Computed values

| Formula | Space group | Case | Method | Result |
|---|---|---|---|---|
| PdMnNi3 | Imm2 | - | r2SCAN meta-GGA | net moment 1.24 μB/atom |
| Co-Al compound Co3Al | Fm-3m | (110) slab, film thickness 5.9 Å | HSE06 hybrid DFT | computed band gap 0.00 eV |
| Hf-Cu-Zn compound Hf2CuZn6 | P-3m1 | neutral Zn vacancy (V_{Zn}), 27-site supercell | r2SCAN meta-GGA | density of states within about 0.4 eV of the Fermi level 0.604 states/eV per atom |
| cesium potassium hafnium telluride (CsKHf2Te4) | Pm | - | BEEF-vdW | volume 33.8 Å³/atom |
| magnesium hafnium carbide (MgHf2C) | R3m | - | DFT (PBEsol) | density of states within about 0.4 eV of the Fermi level 0.622 states/eV per atom |
| cadmium mercury telluride (Cd3Hg2Te5) | Imm2 | (100) slab, film thickness 4.6 Å | HSE06 hybrid DFT | mean distance to the nearest neighbour 2.755 Å; distance between the film's outermost nuclei 2.827 Å; shortest distance between two atoms 2.749 Å |
| MnGa4 | R-3m | Fe substituting for Ga, 1 in 24 | optPBE-vdW | density of states within about 0.4 eV of the Fermi level 0.370 states/eV per atom; spin polarisation near the Fermi level -3.72 %; net spin moment of the cell 2.067 μB; largest spin moment on one atom 2.083 μB |
| Ru-Co-Ni compound Ru2Co3Ni2 | R3m | - | r2SCAN meta-GGA | volume 11.8 Å³/atom |
| Hf-Zr-Sn compound HfZrSn | P4/nmm | - | N12 | energy of formation -0.52 eV/atom |
| Ag-Cu-Al compound Ag2CuAl4 | Imm2 | - | PET-OMAD-S (machine-learned potential) | volume 15.3 Å³/atom |
| scandium zinc silicide (Sc3Zn4Si2) | P31m | In on the Si site (In_{Si}), on 1 of 6 sublattice sites | r2SCAN meta-GGA | density of states within about 0.4 eV of the Fermi level 0.313 states/eV per atom |
| CdNa2SiSe4 | I-42m | - | DFT-LDA | mean electron mass 0.18 m_e |
| francium lithium arsenide (FrLi2As) | - | (010)-cut slab, slab thickness of about 14 Å, indexed in the ordered cell, Li atoms nearest the surface replaced with In | DFT (PBEsol) | electron affinity 3.30 eV |
| cobalt silver selenide (Co4AgSe8) | F-43m | (001) slab, film thickness 10.0 Å | PET-OMat-S (machine-learned potential) | surface energy 0.29 J/m2 |
| barium calcium bromide (BaCa2Br6) | P-31m | (11-20) slab, film thickness 14.7 Å | WC | ionization energy 6.95 eV |
| tantalum niobium nitride (Ta4Nb3N7) | P-6m2 | O on the N site (O_{N}) (site 3 of 4), 14.3% O-doped | DFT (PBEsol) | computed gap between filled and empty levels 0.000 eV |